Simulation summary

* 3C-SiC in F-43m, hydrogen–vacancy complex (H_i–V_C), 3C polytype, charge +1, Cs but nearly C2v symmetry: DFT-r2SCAN shortest H–Si bond length at the defect (90-site supercell, single k-point) 1.619 Å, net μ_spin 0 μB
* zircon-type ZrSiO4, hydrogen–vacancy complex (H_i–V_O), q = +1, point group Cs: RPBE at r2SCAN's lattice (remark: the H fills the vacancy) bond length r(H–Si) in the defect centre 1.524 Å